Computed values

Formula & System & Functional & Remark & Result \\
\hline
Cd–Ir pair (neutral atoms, isolated) & lowest-lying state found, measured from the free-atom dissociation limit & scalar-relativistic MP2 & not checked against measurements; lacks spin-orbit coupling, which matters here & interaction potential at an internuclear distance of 1.1 Å 182.3 eV; interaction potential at an internuclear distance of 1.2 Å 118.1 eV; interaction potential at an internuclear distance of 1.3 Å 76.88 eV; interaction potential at an internuclear distance of 1.4 Å 49.48 eV; interaction potential at an internuclear distance of 1.5 Å 32.06 eV; interaction potential at an internuclear distance of 1.6 Å 20.53 eV \\
Ne–Ta pair (neutral atoms, isolated) & lowest-lying state found, measured from the free-atom dissociation limit & scalar-relativistic r²SCAN & not checked against measurements; lacks spin-orbit coupling, which matters here & interaction potential at an internuclear distance of 1.4 Å 13.29 eV; interaction potential at an internuclear distance of 1.5 Å 8.526 eV; interaction potential at an internuclear distance of 1.6 Å 5.541 eV; interaction potential at an internuclear distance of 1.8 Å 2.279 eV; interaction potential at an internuclear distance of 2 Å 0.996 eV; interaction potential at an internuclear distance of 2.2 Å 0.494 eV \\